{"compound": "monoclinic tantalum niobium molybdenum carbide Ta2NbMoC4", "space_group": "C2/m", "system": "biaxially strained by -0.75% in the (100) plane", "method": "GGA-PBEsol", "maximum first-shell Mo–neighbour separation r_max [angstrom]": 2.213, "ε_zz (z normal to the (100) plane) [%]": 0.609}
{"compound": "orthorhombic tungsten molybdenum selenide W3MoSe8", "space_group": "Pmm2", "system": "biaxially strained by +4.5% in the (010) plane", "method": "PBE+D3(BJ)", "maximum first-shell Mo–neighbour separation r_max [angstrom]": 2.569, "ε_zz (z normal to the (010) plane) [%]": -1.647}
{"compound": "orthorhombic intermetallic TaNbMo2Al12", "space_group": "Pmmm", "system": "biaxially strained by +1.5% in the (001) plane", "method": "r²SCAN", "maximum first-shell Mo–neighbour separation r_max [angstrom]": 2.882, "ε_zz (z normal to the (001) plane) [%]": -0.748}
{"compound": "monoclinic Mo4S3Te5", "space_group": "Pm", "system": "biaxially strained by +3% in the (001) plane", "method": "PBE+D3(BJ)", "maximum first-shell Mo–neighbour separation r_max [angstrom]": 2.743, "ε_zz (z normal to the (001) plane) [%]": -1.365}
{"compound": "monoclinic MoReS2Se2", "space_group": "Cm", "system": "biaxially strained by -0.8% in the (100) plane", "method": "PBE+D3(BJ)", "maximum first-shell Mo–neighbour separation r_max [angstrom]": 2.571, "ε_zz (z normal to the (100) plane) [%]": 0.591}
{"compound": "orthorhombic tungsten molybdenum silicide W2MoSi6", "space_group": "C222", "method": "GGA-PBEsol", "maximum first-shell Mo–neighbour separation r_max [angstrom]": 2.672}
{"compound": "monoclinic zirconium molybdenum telluride ZrMo3Te8", "space_group": "Pm", "system": "-1.2% uniaxial deformation along [001]", "method": "rVV10", "maximum first-shell Mo–neighbour separation r_max [angstrom]": 3.106, "mean transverse strain ε_trans [%]": 0.294}
{"compound": "monoclinic WMo2S4Se2", "space_group": "Cm", "system": "-1.5% uniaxial deformation along [010]", "method": "PBE+D3(BJ)", "maximum first-shell Mo–neighbour separation r_max [angstrom]": 2.541, "mean transverse strain ε_trans [%]": 0.320}
{"compound": "Ta2Mo2S5Se3", "space_group": "Pm", "system": "-0.5% biaxial strain in the (001) plane", "method": "PBE+D3(BJ)", "maximum first-shell Mo–neighbour separation r_max [angstrom]": 2.550}
{"compound": "ZrWMo", "space_group": "Imma", "method": "GGA-PBEsol", "maximum first-shell Mo–neighbour separation r_max [angstrom]": 2.670}
{"compound": "W2MoGeSi5", "space_group": "Cm", "system": "+1% biaxial strain in the (100) plane", "method": "r²SCAN", "maximum first-shell Mo–neighbour separation r_max [angstrom]": 2.658, "ε_zz (z normal to the (100) plane) [%]": -0.324}
{"compound": "monoclinic tin molybdenum oxide SnMoO5", "space_group": "P21/m", "system": "biaxially strained by +1.6% in the (001) plane", "method": "rev-vdW-DF2", "maximum first-shell Mo–neighbour separation r_max [angstrom]": 2.051, "ε_zz (z normal to the (001) plane) [%]": -1.419}
{"compound": "monoclinic WMo3Se3Te5", "space_group": "Pm", "system": "biaxially strained by -1.5% in the (001) plane", "method": "r²SCAN+D3(BJ)", "maximum first-shell Mo–neighbour separation r_max [angstrom]": 2.862, "ε_zz (z normal to the (001) plane) [%]": 1.466}
{"compound": "monoclinic intermetallic TaW2Mo3", "space_group": "Pm", "system": "-1.5% uniaxial deformation along [100]", "method": "GGA-PBEsol", "maximum first-shell Mo–neighbour separation r_max [angstrom]": 3.211, "mean transverse strain ε_trans [%]": 0.473}
{"compound": "Mo3ReS8", "space_group": "Pmm2", "system": "+1% uniaxial strain along [001]", "method": "PBE+D3(BJ)", "maximum first-shell Mo–neighbour separation r_max [angstrom]": 2.448, "mean transverse strain ε_trans [%]": -0.168}
{"compound": "orthorhombic tungsten molybdenum sulfide W3MoS8", "space_group": "Imm2", "system": "biaxially strained by +1% in the (010) plane", "method": "PBE+D3(BJ)", "maximum first-shell Mo–neighbour separation r_max [angstrom]": 2.414, "ε_zz (z normal to the (010) plane) [%]": -0.317}
{"compound": "monoclinic Mo4Te3S5", "space_group": "Cm", "system": "biaxially strained by -0.5% in the (100) plane", "method": "PBE+D3(BJ)", "maximum first-shell Mo–neighbour separation r_max [angstrom]": 2.724, "ε_zz (z normal to the (100) plane) [%]": 0.220}
{"compound": "WMoO6", "space_group": "Pm", "system": "+2.4% uniaxial strain along [010]", "method": "rVV10", "maximum first-shell Mo–neighbour separation r_max [angstrom]": 2.104, "mean transverse strain ε_trans [%]": -1.101}
{"compound": "Ti2WMoSi4", "space_group": "Pm", "system": "+2% biaxial strain in the (001) plane", "method": "GGA-PBE", "maximum first-shell Mo–neighbour separation r_max [angstrom]": 2.644, "ε_zz (z normal to the (001) plane) [%]": -1.767}
{"compound": "Mo2P3F3", "space_group": "Cmmm", "system": "at 1.5 GPa", "method": "r²SCAN", "maximum first-shell Mo–neighbour separation r_max [angstrom]": 2.333, "volumetric change [%]": -1.369}
{"compound": "orthorhombic vanadium tungsten molybdenum silicide VWMoSi6", "space_group": "Fmm2", "method": "GGA-PBE", "maximum first-shell Mo–neighbour separation r_max [angstrom]": 2.634}
{"compound": "orthorhombic intermetallic NbMo", "space_group": "Cmm2", "method": "r²SCAN", "maximum first-shell Mo–neighbour separation r_max [angstrom]": 3.224}
{"compound": "orthorhombic niobium molybdenum oxide NbMoO5", "space_group": "Amm2", "system": "-1% uniaxial deformation along [001]", "method": "GGA-PBEsol", "maximum first-shell Mo–neighbour separation r_max [angstrom]": 2.065, "mean transverse strain ε_trans [%]": 0.278}
{"compound": "Mo3SnS8", "space_group": "Pmm2", "method": "PBE+D3(BJ)", "maximum first-shell Mo–neighbour separation r_max [angstrom]": 2.451}